## tetragonal Co3IrNb4 [#139], -4.5% uniaxial strain along [110], other dimensions held
PBEsol results
remark: without LO-TO splitting
ω_max(Γ): 307 cm⁻¹

## rhombohedral Ca2IrNi [#160]
rVV10 results
remark: without LO-TO splitting
ω_max(Γ): 247 cm⁻¹

## monoclinic PtS2SeSnTe [#12], -2.4% uniaxial strain along [010]
r2SCAN+D3(BJ) results
remark: without LO-TO splitting
ω_max(Γ): 314 cm⁻¹

## trigonal Al2SSe3Tl2 [#156], -3% biaxial strain in the (0001) plane, other dimensions held
PBEsol results
remark: without LO-TO splitting
ω_max(Γ): 408 cm⁻¹